Relaxed structures from a DFT study of N2O adsorbed on Ir(111) precovered with 7.8 CO per nm²

They can include metastable forms and reference structures, such as a clean host or a free molecule. Learned potentials proposed many of the starting structures, and made any amorphous part.

A slab (C8Ir96N2O9), relaxed in rev-vdW-DF2 with the first 64 atoms held:
115
Lattice="10.9144 0 0 -5.4572 9.4522 0 0 0 30" pbc="T T F"
Ir 1.364 0.788 6
Ir 4.093 0.788 6
Ir 6.822 0.788 6
Ir 9.55 0.788 6
Ir 0 3.151 6
Ir 2.729 3.151 6
Ir 5.457 3.151 6
Ir 8.186 3.151 6
Ir -1.364 5.514 6
Ir 1.364 5.514 6
Ir 4.093 5.514 6
Ir 6.822 5.514 6
Ir -2.729 7.877 6
Ir 0 7.877 6
Ir 2.729 7.877 6
Ir 5.457 7.877 6
Ir 0 0 8.228
Ir 2.729 0 8.228
Ir 5.457 0 8.228
Ir 8.186 0 8.228
Ir -1.364 2.363 8.228
Ir 1.364 2.363 8.228
Ir 4.093 2.363 8.228
Ir 6.822 2.363 8.228
Ir -2.729 4.726 8.228
Ir 0 4.726 8.228
Ir 2.729 4.726 8.228
Ir 5.457 4.726 8.228
Ir -4.093 7.089 8.228
Ir -1.364 7.089 8.228
Ir 1.364 7.089 8.228
Ir 4.093 7.089 8.228
Ir 0 1.575 10.456
Ir 2.729 1.575 10.456
Ir 5.457 1.575 10.456
Ir 8.186 1.575 10.456
Ir -1.364 3.938 10.456
Ir 1.364 3.938 10.456
Ir 4.093 3.938 10.456
Ir 6.822 3.938 10.456
Ir -2.729 6.301 10.456
Ir 0 6.301 10.456
Ir 2.729 6.301 10.456
Ir 5.457 6.301 10.456
Ir -4.093 8.665 10.456
Ir -1.364 8.665 10.456
Ir 1.364 8.665 10.456
Ir 4.093 8.665 10.456
Ir 1.364 0.788 12.684
Ir 4.093 0.788 12.684
Ir 6.822 0.788 12.684
Ir 9.55 0.788 12.684
Ir 0 3.151 12.684
Ir 2.729 3.151 12.684
Ir 5.457 3.151 12.684
Ir 8.186 3.151 12.684
Ir -1.364 5.514 12.684
Ir 1.364 5.514 12.684
Ir 4.093 5.514 12.684
Ir 6.822 5.514 12.684
Ir -2.729 7.877 12.684
Ir 0 7.877 12.684
Ir 2.729 7.877 12.684
Ir 5.457 7.877 12.684
Ir 0.016 0.011 14.907
Ir 1.361 2.342 14.904
Ir 4.088 2.344 14.877
Ir -1.358 2.369 14.884
Ir 6.817 2.361 14.879
Ir -0.008 4.738 14.888
Ir 2.722 4.736 14.885
Ir 5.482 4.733 14.906
Ir 8.177 4.734 14.908
Ir -4.074 7.091 14.925
Ir -1.362 7.096 14.946
Ir 1.351 7.097 14.937
Ir 4.111 7.083 14.918
Ir -0.006 9.426 14.903
Ir 2.73 9.439 14.882
Ir -2.734 9.448 14.95
Ir 5.467 1.574 17.023
Ir 8.188 1.574 17.023
Ir -1.361 3.926 17.032
Ir 1.379 3.937 17.024
Ir 4.09 3.916 17.012
Ir 4.09 8.693 17.034
Ir 2.758 6.27 17.1
Ir 5.416 6.29 17.135
Ir -2.732 6.264 17.235
Ir -4.131 8.668 17.249
Ir -0.047 1.616 17.3
Ir 2.749 1.624 17.29
Ir 6.812 3.879 17.274
Ir 0.038 6.245 17.285
Ir -1.34 8.678 17.257
Ir 1.419 8.688 17.273
C -0.333 1.865 19.111
C 2.834 1.987 19.104
C 6.696 3.542 19.093
C 0.148 5.98 19.117
C -2.794 6.138 19.086
N 5.137 6.201 19.134
C -4.305 8.713 19.094
C -1.253 8.765 19.103
C 1.724 8.891 19.092
O 2.888 6.221 19.171
N 4.096 6.185 19.743
O -0.532 2.048 20.235
O 2.881 2.23 20.233
O 6.615 3.292 20.218
O -2.826 6.059 20.235
O -4.408 8.767 20.242
O 1.936 9.039 20.217
O 0.196 5.801 20.255
O -1.198 8.819 20.255

A slab (C8Ir96N2O9), relaxed in rev-vdW-DF2 with the first 64 atoms held:
115
Lattice="10.9144 0 0 -5.4572 9.4522 0 0 0 30" pbc="T T F"
Ir 1.364 0.788 6
Ir 4.093 0.788 6
Ir 6.822 0.788 6
Ir 9.55 0.788 6
Ir 0 3.151 6
Ir 2.729 3.151 6
Ir 5.457 3.151 6
Ir 8.186 3.151 6
Ir -1.364 5.514 6
Ir 1.364 5.514 6
Ir 4.093 5.514 6
Ir 6.822 5.514 6
Ir -2.729 7.877 6
Ir 0 7.877 6
Ir 2.729 7.877 6
Ir 5.457 7.877 6
Ir 0 0 8.228
Ir 2.729 0 8.228
Ir 5.457 0 8.228
Ir 8.186 0 8.228
Ir -1.364 2.363 8.228
Ir 1.364 2.363 8.228
Ir 4.093 2.363 8.228
Ir 6.822 2.363 8.228
Ir -2.729 4.726 8.228
Ir 0 4.726 8.228
Ir 2.729 4.726 8.228
Ir 5.457 4.726 8.228
Ir -4.093 7.089 8.228
Ir -1.364 7.089 8.228
Ir 1.364 7.089 8.228
Ir 4.093 7.089 8.228
Ir 0 1.575 10.456
Ir 2.729 1.575 10.456
Ir 5.457 1.575 10.456
Ir 8.186 1.575 10.456
Ir -1.364 3.938 10.456
Ir 1.364 3.938 10.456
Ir 4.093 3.938 10.456
Ir 6.822 3.938 10.456
Ir -2.729 6.301 10.456
Ir 0 6.301 10.456
Ir 2.729 6.301 10.456
Ir 5.457 6.301 10.456
Ir -4.093 8.665 10.456
Ir -1.364 8.665 10.456
Ir 1.364 8.665 10.456
Ir 4.093 8.665 10.456
Ir 1.364 0.788 12.684
Ir 4.093 0.788 12.684
Ir 6.822 0.788 12.684
Ir 9.55 0.788 12.684
Ir 0 3.151 12.684
Ir 2.729 3.151 12.684
Ir 5.457 3.151 12.684
Ir 8.186 3.151 12.684
Ir -1.364 5.514 12.684
Ir 1.364 5.514 12.684
Ir 4.093 5.514 12.684
Ir 6.822 5.514 12.684
Ir -2.729 7.877 12.684
Ir 0 7.877 12.684
Ir 2.729 7.877 12.684
Ir 5.457 7.877 12.684
Ir 2.726 0.007 14.912
Ir 5.462 0.005 14.883
Ir 1.382 2.364 14.883
Ir 4.116 2.369 14.929
Ir 6.808 2.372 14.906
Ir 9.542 2.372 14.879
Ir -0.005 4.717 14.881
Ir 2.75 4.735 14.905
Ir 5.464 4.724 14.949
Ir 8.185 4.725 14.944
Ir -1.376 7.076 14.881
Ir 1.377 7.082 14.879
Ir 6.817 7.068 14.931
Ir 2.74 9.45 14.878
Ir 5.458 9.418 14.903
Ir 4.093 7.078 14.958
Ir 0.003 1.575 17.01
Ir 8.201 1.565 17.026
Ir 1.368 3.923 17.026
Ir 0.01 6.303 17.022
Ir -1.322 8.634 17.027
Ir 1.36 8.65 17.028
Ir 2.701 1.535 17.136
Ir -4.082 8.679 17.089
Ir 4.064 3.909 17.243
Ir 6.851 3.907 17.245
Ir 5.479 1.501 17.279
Ir -1.291 3.903 17.299
Ir -2.668 6.328 17.281
Ir 2.671 6.307 17.285
Ir 5.463 6.313 17.258
Ir 4.076 8.714 17.281
C 5.546 1.137 19.096
N 2.507 1.313 19.132
C -0.924 3.725 19.106
C 3.909 3.815 19.091
C 6.976 3.783 19.089
C 2.296 6.373 19.098
C 5.447 6.391 19.11
C -2.385 6.49 19.106
C 3.968 9.056 19.101
O -4.037 8.796 19.162
N 1.984 0.414 19.739
O 5.591 0.884 20.221
O -0.669 3.607 20.227
O 7.061 3.706 20.238
O 3.823 3.765 20.239
O 2.048 6.434 20.225
O -2.171 6.567 20.237
O 3.87 9.288 20.228
O 5.413 6.423 20.262

A slab (C8Ir96N2O9), relaxed in rev-vdW-DF2 with the first 64 atoms held:
115
Lattice="10.9144 0 0 -5.4572 9.4522 0 0 0 30" pbc="T T F"
Ir 1.364 0.788 6
Ir 4.093 0.788 6
Ir 6.822 0.788 6
Ir 9.55 0.788 6
Ir 0 3.151 6
Ir 2.729 3.151 6
Ir 5.457 3.151 6
Ir 8.186 3.151 6
Ir -1.364 5.514 6
Ir 1.364 5.514 6
Ir 4.093 5.514 6
Ir 6.822 5.514 6
Ir -2.729 7.877 6
Ir 0 7.877 6
Ir 2.729 7.877 6
Ir 5.457 7.877 6
Ir 0 0 8.228
Ir 2.729 0 8.228
Ir 5.457 0 8.228
Ir 8.186 0 8.228
Ir -1.364 2.363 8.228
Ir 1.364 2.363 8.228
Ir 4.093 2.363 8.228
Ir 6.822 2.363 8.228
Ir -2.729 4.726 8.228
Ir 0 4.726 8.228
Ir 2.729 4.726 8.228
Ir 5.457 4.726 8.228
Ir -4.093 7.089 8.228
Ir -1.364 7.089 8.228
Ir 1.364 7.089 8.228
Ir 4.093 7.089 8.228
Ir 0 1.575 10.456
Ir 2.729 1.575 10.456
Ir 5.457 1.575 10.456
Ir 8.186 1.575 10.456
Ir -1.364 3.938 10.456
Ir 1.364 3.938 10.456
Ir 4.093 3.938 10.456
Ir 6.822 3.938 10.456
Ir -2.729 6.301 10.456
Ir 0 6.301 10.456
Ir 2.729 6.301 10.456
Ir 5.457 6.301 10.456
Ir -4.093 8.665 10.456
Ir -1.364 8.665 10.456
Ir 1.364 8.665 10.456
Ir 4.093 8.665 10.456
Ir 1.364 0.788 12.684
Ir 4.093 0.788 12.684
Ir 6.822 0.788 12.684
Ir 9.55 0.788 12.684
Ir 0 3.151 12.684
Ir 2.729 3.151 12.684
Ir 5.457 3.151 12.684
Ir 8.186 3.151 12.684
Ir -1.364 5.514 12.684
Ir 1.364 5.514 12.684
Ir 4.093 5.514 12.684
Ir 6.822 5.514 12.684
Ir -2.729 7.877 12.684
Ir 0 7.877 12.684
Ir 2.729 7.877 12.684
Ir 5.457 7.877 12.684
Ir 0.021 0.007 14.899
Ir 4.078 2.349 14.882
Ir -1.352 2.365 14.879
Ir 6.815 2.36 14.878
Ir -0.001 4.727 14.887
Ir 2.716 4.721 14.909
Ir 5.473 4.729 14.911
Ir 8.176 4.723 14.905
Ir -4.071 7.083 14.932
Ir -1.37 7.096 14.908
Ir 1.363 7.097 14.913
Ir 4.116 7.077 14.918
Ir -2.733 9.444 14.945
Ir -0.005 9.437 14.898
Ir 2.734 9.44 14.877
Ir 1.362 2.351 14.955
Ir 5.468 1.574 17.025
Ir 8.181 1.575 17.017
Ir -1.368 3.926 17.035
Ir 4.1 3.913 17.024
Ir 0.011 6.299 17.038
Ir 4.093 8.685 17.027
Ir 2.744 6.298 17.101
Ir 5.417 6.287 17.14
Ir -2.702 6.256 17.247
Ir -4.119 8.65 17.24
Ir -0.058 1.587 17.293
Ir 2.759 1.602 17.277
Ir 6.811 3.88 17.274
Ir 1.348 3.981 17.272
Ir -1.323 8.656 17.265
Ir 1.418 8.678 17.28
C -0.439 1.609 19.105
C 2.926 1.806 19.11
C 6.684 3.561 19.096
C 1.129 4.214 19.102
C -2.569 6.025 19.084
N 5.135 6.182 19.136
C -4.219 8.614 19.091
C -1.174 8.624 19.107
C 1.727 8.889 19.097
O 2.888 6.324 19.172
N 4.095 6.221 19.746
O -0.698 1.636 20.231
O 6.59 3.322 20.221
O 0.939 4.337 20.233
O -2.477 5.864 20.223
O -4.262 8.604 20.244
O 1.944 9.063 20.216
O 3.025 1.949 20.252
O -1.085 8.608 20.258

A slab (C8Ir96N2O9), relaxed in rev-vdW-DF2 with the first 64 atoms held:
115
Lattice="10.9144 0 0 -5.4572 9.4522 0 0 0 30" pbc="T T F"
Ir 1.364 0.788 6
Ir 4.093 0.788 6
Ir 6.822 0.788 6
Ir 9.55 0.788 6
Ir 0 3.151 6
Ir 2.729 3.151 6
Ir 5.457 3.151 6
Ir 8.186 3.151 6
Ir -1.364 5.514 6
Ir 1.364 5.514 6
Ir 4.093 5.514 6
Ir 6.822 5.514 6
Ir -2.729 7.877 6
Ir 0 7.877 6
Ir 2.729 7.877 6
Ir 5.457 7.877 6
Ir 0 0 8.228
Ir 2.729 0 8.228
Ir 5.457 0 8.228
Ir 8.186 0 8.228
Ir -1.364 2.363 8.228
Ir 1.364 2.363 8.228
Ir 4.093 2.363 8.228
Ir 6.822 2.363 8.228
Ir -2.729 4.726 8.228
Ir 0 4.726 8.228
Ir 2.729 4.726 8.228
Ir 5.457 4.726 8.228
Ir -4.093 7.089 8.228
Ir -1.364 7.089 8.228
Ir 1.364 7.089 8.228
Ir 4.093 7.089 8.228
Ir 0 1.575 10.456
Ir 2.729 1.575 10.456
Ir 5.457 1.575 10.456
Ir 8.186 1.575 10.456
Ir -1.364 3.938 10.456
Ir 1.364 3.938 10.456
Ir 4.093 3.938 10.456
Ir 6.822 3.938 10.456
Ir -2.729 6.301 10.456
Ir 0 6.301 10.456
Ir 2.729 6.301 10.456
Ir 5.457 6.301 10.456
Ir -4.093 8.665 10.456
Ir -1.364 8.665 10.456
Ir 1.364 8.665 10.456
Ir 4.093 8.665 10.456
Ir 1.364 0.788 12.684
Ir 4.093 0.788 12.684
Ir 6.822 0.788 12.684
Ir 9.55 0.788 12.684
Ir 0 3.151 12.684
Ir 2.729 3.151 12.684
Ir 5.457 3.151 12.684
Ir 8.186 3.151 12.684
Ir -1.364 5.514 12.684
Ir 1.364 5.514 12.684
Ir 4.093 5.514 12.684
Ir 6.822 5.514 12.684
Ir -2.729 7.877 12.684
Ir 0 7.877 12.684
Ir 2.729 7.877 12.684
Ir 5.457 7.877 12.684
Ir -1.37 2.373 14.883
Ir 1.387 2.357 14.884
Ir 4.114 2.357 14.933
Ir 6.81 2.372 14.904
Ir 0.002 4.719 14.875
Ir 2.753 4.735 14.903
Ir 5.455 4.721 14.944
Ir 8.183 4.715 14.907
Ir -1.374 7.087 14.883
Ir 1.378 7.088 14.878
Ir 6.812 7.082 14.913
Ir -0.004 9.45 14.898
Ir 2.728 9.449 14.88
Ir 5.458 9.427 14.902
Ir 2.749 0.005 14.951
Ir 4.093 7.082 14.961
Ir -0.005 1.584 17.014
Ir 8.203 1.573 17.026
Ir 1.364 3.925 17.021
Ir -2.71 6.286 17.038
Ir 0.001 6.273 17.017
Ir 1.374 8.653 17.027
Ir -4.09 8.669 17.097
Ir 2.695 1.542 17.152
Ir 4.062 3.913 17.238
Ir 5.488 1.527 17.251
Ir -1.303 3.925 17.301
Ir 6.866 3.928 17.266
Ir 2.673 6.307 17.288
Ir 5.482 6.317 17.273
Ir -1.336 8.584 17.27
Ir 4.078 8.713 17.278
C 5.648 1.309 19.085
N 2.413 1.365 19.133
C 3.92 3.834 19.088
C -0.927 3.911 19.113
C 7.034 3.914 19.107
C 2.303 6.375 19.102
C 5.501 6.414 19.124
C -1.255 8.163 19.075
C 3.957 9.055 19.097
O -4.077 8.818 19.17
N 1.88 0.472 19.744
O 5.756 1.157 20.225
O 3.844 3.793 20.237
O -0.653 3.901 20.235
O 2.058 6.44 20.23
O -1.19 7.857 20.186
O 3.845 9.282 20.224
O 7.145 3.908 20.257
O 5.467 6.46 20.275

A slab (C8Ir96N2O9), relaxed in rev-vdW-DF2 with the first 64 atoms held:
115
Lattice="10.9144 0 0 -5.4572 9.4522 0 0 0 30" pbc="T T F"
Ir 1.364 0.788 6
Ir 4.093 0.788 6
Ir 6.822 0.788 6
Ir 9.55 0.788 6
Ir 0 3.151 6
Ir 2.729 3.151 6
Ir 5.457 3.151 6
Ir 8.186 3.151 6
Ir -1.364 5.514 6
Ir 1.364 5.514 6
Ir 4.093 5.514 6
Ir 6.822 5.514 6
Ir -2.729 7.877 6
Ir 0 7.877 6
Ir 2.729 7.877 6
Ir 5.457 7.877 6
Ir 0 0 8.228
Ir 2.729 0 8.228
Ir 5.457 0 8.228
Ir 8.186 0 8.228
Ir -1.364 2.363 8.228
Ir 1.364 2.363 8.228
Ir 4.093 2.363 8.228
Ir 6.822 2.363 8.228
Ir -2.729 4.726 8.228
Ir 0 4.726 8.228
Ir 2.729 4.726 8.228
Ir 5.457 4.726 8.228
Ir -4.093 7.089 8.228
Ir -1.364 7.089 8.228
Ir 1.364 7.089 8.228
Ir 4.093 7.089 8.228
Ir 0 1.575 10.456
Ir 2.729 1.575 10.456
Ir 5.457 1.575 10.456
Ir 8.186 1.575 10.456
Ir -1.364 3.938 10.456
Ir 1.364 3.938 10.456
Ir 4.093 3.938 10.456
Ir 6.822 3.938 10.456
Ir -2.729 6.301 10.456
Ir 0 6.301 10.456
Ir 2.729 6.301 10.456
Ir 5.457 6.301 10.456
Ir -4.093 8.665 10.456
Ir -1.364 8.665 10.456
Ir 1.364 8.665 10.456
Ir 4.093 8.665 10.456
Ir 1.364 0.788 12.684
Ir 4.093 0.788 12.684
Ir 6.822 0.788 12.684
Ir 9.55 0.788 12.684
Ir 0 3.151 12.684
Ir 2.729 3.151 12.684
Ir 5.457 3.151 12.684
Ir 8.186 3.151 12.684
Ir -1.364 5.514 12.684
Ir 1.364 5.514 12.684
Ir 4.093 5.514 12.684
Ir 6.822 5.514 12.684
Ir -2.729 7.877 12.684
Ir 0 7.877 12.684
Ir 2.729 7.877 12.684
Ir 5.457 7.877 12.684
Ir 0.013 0.001 14.885
Ir 8.188 0.006 14.884
Ir 4.092 2.349 14.889
Ir 1.368 2.352 14.886
Ir 6.838 2.367 14.91
Ir 9.54 2.363 14.91
Ir -0.019 4.723 14.897
Ir 2.731 4.733 14.889
Ir 5.482 4.724 14.891
Ir -4.072 7.093 14.912
Ir -1.375 7.093 14.919
Ir 1.369 7.076 14.899
Ir 4.1 7.078 14.888
Ir -0.006 9.446 14.89
Ir 8.191 4.709 14.955
Ir -2.726 9.443 14.967
Ir 0.009 1.567 17.04
Ir 5.463 1.569 17.034
Ir 4.095 3.942 17.028
Ir 1.382 3.953 17.032
Ir 5.45 6.296 17.038
Ir 1.386 8.645 17.035
Ir 4.091 8.647 17.027
Ir 0.038 6.29 17.052
Ir -2.717 6.297 17.24
Ir 8.191 1.515 17.282
Ir 2.735 1.626 17.292
Ir -1.303 3.916 17.285
Ir 6.771 3.921 17.299
Ir 2.746 6.295 17.308
Ir -4.137 8.675 17.289
Ir -1.3 8.671 17.297
C 8.161 1.173 19.1
C 2.702 1.959 19.112
C -1.06 3.743 19.109
C 6.469 3.814 19.119
C -2.734 6.284 19.088
C 2.983 6.285 19.138
C -4.452 8.749 19.11
C -1.056 8.82 19.121
O 8.136 0.936 20.231
O 2.675 2.176 20.247
O -0.921 3.593 20.247
O -2.756 6.271 20.244
O -4.654 8.82 20.247
O 6.269 3.731 20.256
O 3.198 6.279 20.273
O -0.918 8.962 20.261
O 0.288 6.275 20.54
N -0.076 6.27 21.676
N -0.426 6.264 22.753

A slab (C8Ir96N2O9), relaxed in rev-vdW-DF2 with the first 64 atoms held:
115
Lattice="10.9144 0 0 -5.4572 9.4522 0 0 0 30" pbc="T T F"
Ir 1.364 0.788 6
Ir 4.093 0.788 6
Ir 6.822 0.788 6
Ir 9.55 0.788 6
Ir 0 3.151 6
Ir 2.729 3.151 6
Ir 5.457 3.151 6
Ir 8.186 3.151 6
Ir -1.364 5.514 6
Ir 1.364 5.514 6
Ir 4.093 5.514 6
Ir 6.822 5.514 6
Ir -2.729 7.877 6
Ir 0 7.877 6
Ir 2.729 7.877 6
Ir 5.457 7.877 6
Ir 0 0 8.228
Ir 2.729 0 8.228
Ir 5.457 0 8.228
Ir 8.186 0 8.228
Ir -1.364 2.363 8.228
Ir 1.364 2.363 8.228
Ir 4.093 2.363 8.228
Ir 6.822 2.363 8.228
Ir -2.729 4.726 8.228
Ir 0 4.726 8.228
Ir 2.729 4.726 8.228
Ir 5.457 4.726 8.228
Ir -4.093 7.089 8.228
Ir -1.364 7.089 8.228
Ir 1.364 7.089 8.228
Ir 4.093 7.089 8.228
Ir 0 1.575 10.456
Ir 2.729 1.575 10.456
Ir 5.457 1.575 10.456
Ir 8.186 1.575 10.456
Ir -1.364 3.938 10.456
Ir 1.364 3.938 10.456
Ir 4.093 3.938 10.456
Ir 6.822 3.938 10.456
Ir -2.729 6.301 10.456
Ir 0 6.301 10.456
Ir 2.729 6.301 10.456
Ir 5.457 6.301 10.456
Ir -4.093 8.665 10.456
Ir -1.364 8.665 10.456
Ir 1.364 8.665 10.456
Ir 4.093 8.665 10.456
Ir 1.364 0.788 12.684
Ir 4.093 0.788 12.684
Ir 6.822 0.788 12.684
Ir 9.55 0.788 12.684
Ir 0 3.151 12.684
Ir 2.729 3.151 12.684
Ir 5.457 3.151 12.684
Ir 8.186 3.151 12.684
Ir -1.364 5.514 12.684
Ir 1.364 5.514 12.684
Ir 4.093 5.514 12.684
Ir 6.822 5.514 12.684
Ir -2.729 7.877 12.684
Ir 0 7.877 12.684
Ir 2.729 7.877 12.684
Ir 5.457 7.877 12.684
Ir 0.013 0 14.886
Ir 8.19 0.007 14.884
Ir 4.093 2.349 14.891
Ir 1.37 2.351 14.887
Ir 6.839 2.367 14.91
Ir 9.542 2.364 14.911
Ir -0.018 4.723 14.894
Ir 2.732 4.734 14.888
Ir 5.482 4.724 14.892
Ir -4.073 7.092 14.915
Ir -1.376 7.091 14.915
Ir 1.366 7.079 14.893
Ir 4.096 7.077 14.895
Ir -0.006 9.447 14.889
Ir 8.191 4.709 14.957
Ir -2.725 9.442 14.97
Ir 0.011 1.568 17.041
Ir 5.466 1.569 17.035
Ir 1.384 3.949 17.029
Ir 4.094 3.945 17.031
Ir 0.035 6.291 17.044
Ir 5.444 6.295 17.043
Ir 4.09 8.646 17.029
Ir 1.388 8.65 17.032
Ir -2.719 6.297 17.241
Ir 8.195 1.518 17.281
Ir 2.739 1.621 17.292
Ir -1.3 3.917 17.285
Ir 6.772 3.922 17.303
Ir 2.739 6.295 17.311
Ir -4.136 8.675 17.289
Ir -1.298 8.67 17.296
C 8.197 1.213 19.106
C 2.748 1.93 19.117
C -0.995 3.818 19.107
C 6.48 3.827 19.124
C -2.714 6.282 19.09
C -4.442 8.746 19.113
C -0.989 8.742 19.117
C 2.74 6.28 19.156
O 8.198 1.005 20.242
O -0.791 3.741 20.243
O -2.706 6.267 20.246
O 2.758 2.128 20.255
O 6.286 3.754 20.262
O 2.739 6.269 20.311
O -4.636 8.816 20.25
O -0.784 8.812 20.253
N 6.867 6.476 23.412
O -2.323 4.921 23.544
N -3.208 5.713 23.477

A slab (C8Ir96O8), relaxed in rev-vdW-DF2 with the first 64 atoms held:
112
Lattice="10.9144 0 0 -5.4572 9.4522 0 0 0 30" pbc="T T F"
Ir 1.364 0.788 6
Ir 4.093 0.788 6
Ir 6.822 0.788 6
Ir 9.55 0.788 6
Ir 0 3.151 6
Ir 2.729 3.151 6
Ir 5.457 3.151 6
Ir 8.186 3.151 6
Ir -1.364 5.514 6
Ir 1.364 5.514 6
Ir 4.093 5.514 6
Ir 6.822 5.514 6
Ir -2.729 7.877 6
Ir 0 7.877 6
Ir 2.729 7.877 6
Ir 5.457 7.877 6
Ir 0 0 8.228
Ir 2.729 0 8.228
Ir 5.457 0 8.228
Ir 8.186 0 8.228
Ir -1.364 2.363 8.228
Ir 1.364 2.363 8.228
Ir 4.093 2.363 8.228
Ir 6.822 2.363 8.228
Ir -2.729 4.726 8.228
Ir 0 4.726 8.228
Ir 2.729 4.726 8.228
Ir 5.457 4.726 8.228
Ir -4.093 7.089 8.228
Ir -1.364 7.089 8.228
Ir 1.364 7.089 8.228
Ir 4.093 7.089 8.228
Ir 0 1.575 10.456
Ir 2.729 1.575 10.456
Ir 5.457 1.575 10.456
Ir 8.186 1.575 10.456
Ir -1.364 3.938 10.456
Ir 1.364 3.938 10.456
Ir 4.093 3.938 10.456
Ir 6.822 3.938 10.456
Ir -2.729 6.301 10.456
Ir 0 6.301 10.456
Ir 2.729 6.301 10.456
Ir 5.457 6.301 10.456
Ir -4.093 8.665 10.456
Ir -1.364 8.665 10.456
Ir 1.364 8.665 10.456
Ir 4.093 8.665 10.456
Ir 1.364 0.788 12.684
Ir 4.093 0.788 12.684
Ir 6.822 0.788 12.684
Ir 9.55 0.788 12.684
Ir 0 3.151 12.684
Ir 2.729 3.151 12.684
Ir 5.457 3.151 12.684
Ir 8.186 3.151 12.684
Ir -1.364 5.514 12.684
Ir 1.364 5.514 12.684
Ir 4.093 5.514 12.684
Ir 6.822 5.514 12.684
Ir -2.729 7.877 12.684
Ir 0 7.877 12.684
Ir 2.729 7.877 12.684
Ir 5.457 7.877 12.684
Ir 0.021 0.017 14.909
Ir 1.362 2.339 14.908
Ir 4.09 2.339 14.887
Ir -1.357 2.368 14.888
Ir 6.818 2.361 14.887
Ir -2.733 4.732 14.91
Ir -0.008 4.737 14.891
Ir 2.722 4.722 14.872
Ir 5.482 4.722 14.896
Ir -4.066 7.095 14.91
Ir 1.345 7.102 14.914
Ir 4.105 7.095 14.881
Ir -0.005 9.429 14.913
Ir 2.728 9.447 14.885
Ir -1.358 7.095 14.952
Ir -2.735 9.447 14.959
Ir 5.472 1.576 17.034
Ir 8.19 1.575 17.029
Ir -1.358 3.924 17.036
Ir 1.394 3.946 17.028
Ir 4.088 3.96 17.035
Ir 2.779 6.277 17.048
Ir 5.432 6.29 17.05
Ir 4.1 8.642 17.031
Ir -0.044 1.609 17.293
Ir 2.756 1.628 17.288
Ir 6.795 3.896 17.29
Ir -2.732 6.262 17.255
Ir 0.06 6.25 17.285
Ir -4.13 8.652 17.271
Ir -1.336 8.679 17.262
Ir 1.432 8.677 17.285
C -0.331 1.836 19.107
C 2.814 1.955 19.109
C 6.64 3.576 19.106
C 0.3 5.995 19.103
C -2.742 6.105 19.098
C -4.382 8.601 19.102
C -1.254 8.751 19.107
C 1.762 8.825 19.1
O -0.53 2 20.233
O 2.841 2.172 20.244
O 6.526 3.343 20.232
O 0.467 5.833 20.235
O -2.734 6 20.249
O -4.543 8.582 20.247
O 1.994 8.922 20.229
O -1.205 8.794 20.261
